* TaNbAsP in Imm2, -3% biaxial strain in (001), no Poisson relaxation: MACE-MPA-0 (machine-learned potential) E_strain 55.29 meV per atom, mean in-plane stress σ∥ (positive = tensile) -19.80 GPa
* SrSnS3 in R3m: HSE06@PBE theoretical band gap 0.68 eV
* FeNiB in Fmmm: PBE a-axis length 4.213 angstrom, unit-cell parameter b 7.055 angstrom, unit cell dimension c 7.234 angstrom, mass density 7.745 g cm⁻³, average nearest-neighbor distance 2.138 angstrom, minimum first-shell coordination distance d_min of Ni 2.138 angstrom
* LaRu2Ge2 in I4/mmm: PBEsol volume per atom 18.3 A^3/atom
* Ba2ZrSnO6 in Fm-3m, on the lattice of Ba2TiSnO6: PBEsol lowest zone-centre optic mode frequency (negative when imaginary) -55.57 cm^-1, mean clamped-ion dielectric constant 4.601, n∞ (orientational average) 2.145, double refraction (ne − no) 0.000
* Mo4S3Se3Te2 in Pm: PBE+D3(BJ) a-axis length 5.668 angstrom, unit-cell parameter b 3.282 angstrom, unit cell dimension c 12.77 angstrom, mass density 6.798 g cm⁻³, average nearest-neighbor distance 2.485 angstrom, lattice parameter β (conventional cell) 90.64 deg
* YIn5N6 in C2/m: PBE average In-site bond length (6 nearest neighbors) 2.367 angstrom
* RhCo3Pt in R3m, +0.8% isotropic strain within the (0001) plane: MACE-MPA-0 (machine-learned potential) E_strain 2.330 meV per atom, mean in-plane stress σ∥ (positive = tensile) 3.534 GPa
* Ti3Mo3Al2C4 in P3m1, -2% isotropic strain within the (10-10) plane: PET-OMat-S (machine-learned potential) E_strain 12.28 meV per atom, mean in-plane stress σ∥ (positive = tensile) -8.242 GPa
* Cs4SnS4 in P-43m, ε_[110] = -0.75%, uniaxial: PBE volume per atom 40.0 A^3/atom
* InGa2Al2Sb5 in Imm2: PBE formation energy -0.15 eV/atom
* ZrSi2N4 in R3m, +2.4% isotropic strain within the (0001) plane: PBEsol volume per atom 10.4 A^3/atom
* ZrTiO4 (zirconium titanate) in P21/m: PBEsol a-axis length 5.273 angstrom, unit-cell parameter b 3.376 angstrom, unit cell dimension c 7.424 angstrom, mass density 5.255 g cm⁻³, average nearest-neighbor distance 1.975 angstrom, lattice parameter β (conventional cell) 103.8 deg [experiment: ZrTiO4 (orthorhombic, Pbcn): density = 5.15 g/cm³ (theoretical density from unit cell)]
* Ag5PS4Cl2 in Amm2: r2SCAN (remark: without LO-TO splitting) top zone-centre optical mode 510 cm^-1
* LiC in Immm, ε_[001] = +1.5%, uniaxial: PBEsol theoretical band gap 3.22 eV
* CsCl-type ZrRu, pressurized to 4 GPa: PBE density of states N(E) averaged over approximately EF ± 0.2 eV 0.296 states/eV per atom
* ZnBi2SnO6 in R3, +1% uniaxial strain along [11-20]: PBEsol volume per atom 13.4 A^3/atom
* In2GeSiO7 in Cm, +0.8% isotropic strain within the (100) plane: HSE06@PBE theoretical band gap 4.20 eV
* GeSn2Zn3O6 in Pmm2, at 6 GPa: PBE+D3(BJ) volume per atom 13.1 A^3/atom
* Zr3Ag3Cd2 in Pmm2: PBEsol formation energy 0.01 eV/atom
* HfVC in P3m1: MACE-MPA-0 (machine-learned potential) lowest zone-centre optic mode frequency (negative when imaginary) 144.8 cm^-1
* Al6PAs2Sb3 in P3m1: PBEsol direction-averaged hole mass mh (harmonic mean) 0.253 m0
* LiReSbBi in I4/mmm: PW91 (remark: doubtful) total magnetic moment per atom 0.09 μB per atom
* α-stannous sulfide: rev-vdW-DF2 formation energy -0.60 eV/atom [experiment: formation enthalpy = -100 kJ/mol (298 K)]